[PBE] NbZrO4 [P-4m2, No. 115], biaxial ε∥ = +2.4%, (001) plane (remark: doubtful: the average over energy may be far from the value at the Fermi level itself, and can even change the other way): density of states within about 0.2 eV of the Fermi level = 0.650 states/eV per atom
[PBE0@PBE] InAlPAs [P3m1, No. 156], biaxial ε∥ = +1%, (0001) plane: computed band gap = 2.54 eV
[rVV10] SnGeTe2 [Pmn21], -2.25% biaxial strain in the (010) plane, other dimensions held: energy relative to the unstrained cell = 8.155 meV/atom, mean in-plane stress, positive in tension = -1.833 GPa
[r²SCAN+D4] InGaSe2, sheet (remark: doubtful): ionization energy = 6.30 eV
[rVV10] rock-salt silicon carbide: density of states within about 0.2 eV of the Fermi level = 0.167 states/eV per atom, mean Fermi velocity = 5.200 10⁵ m/s, energy relative to the P3m1 structure = 84.41 meV/atom
[PBE+D3(BJ)] TiPtS2Se2 [P2/m, No. 10]: density = 6.521 g/cm³, mean distance to the nearest neighbour = 2.456 Å, lattice constant a = 5.680 Å, lattice constant b = 3.544 Å, lattice constant c = 5.898 Å, β of the conventional cell = 94.19 °
[HSE06@PBE] K2AgSbF6 [Fm-3m, No. 225]: computed smallest direct gap = 4.251 eV
[PBEsol] Y2AgO4 [I4/mmm, No. 139], pressurized to 4 GPa (remark: doubtful): density of states within about 0.2 eV of the Fermi level = 0.073 states/eV per atom
[PET-OMAD-S (machine-learned potential)] TiMoN2 [R-3m, No. 166], pressurized to 3 GPa: volume = 9.5 Å³/atom
[PBE+D3(BJ)] AlB7P8 [Imm2, No. 44]: volume = 16.3 Å³/atom
[r2SCAN] MgIn2GeO6 [P-6m2, No. 187]: density = 5.939 g/cm³, mean distance to the nearest neighbour = 1.955 Å, lattice constant a = 3.432 Å, lattice constant c = 11.58 Å, mean distance from the Mg site to its 5 nearest neighbours = 2.014 Å
[PET-MAD-S 1.6 (machine-learned potential)] Cd3ZnSe4 [Cm, No. 8]: volume = 27.2 Å³/atom